According to HISS, N on O's site in amorphous In-Ga-Zn oxide (In:Ga:Zn = 4:2:3) (at an O site originally bonded to Ga at 1.88 Å, Zn at 2.05 Å, Zn at 2.06 Å, In at 2.41 Å, Fermi level at the conduction band minimum, against ½N2 and ½O2) (remark: a learned potential made the glass; not checked against measurements, and a related check on crystals missed; one site in one model) has a formation energy in charge state +1 of 6.06 eV and a formation energy in charge state -1 of 3.11 eV.